Simulation summary

* grain-boundary Al in bcc Mo, S3 (111)[1-10] symmetric tilt boundary, substituting for Mo 1.9 Å from the boundary plane, one solute atom per 0.69 nm²: DFT (r2SCAN) (remark: this method missed its lab check) segregation energy relative to a substitutional site in bulk Mo (negative = favorable segregation) 0.04 eV
* Rh at the coincidence interface of Mo(001) with TiN(001), one solute atom per 0.79 nm², matched at 8:9 surface cells, rotated by 45°, TiN strained by -0.7% and -0.7%: DFT (PBEsol) (remark: not checked against measurements; an idealized interface, with no sites tried inside the TiN) energy change on moving the solute from a substitutional site in bulk Mo to the most stable segregation site -2.39 eV